Simulation summary

| Compound | Case | Method | Remark | ΔWF vs. unmodified surface [eV] |
|---|---|---|---|---|
| F adsorbed on clean Mo(100), coverage 2.5 nm⁻² | A = 0.79 nm² per surface cell | RPBE//r2SCAN+rVV10 | r2SCAN+rVV10 missed its lab check on level shifts; r2SCAN+rVV10's magnetism here may be an artefact | 0.43 |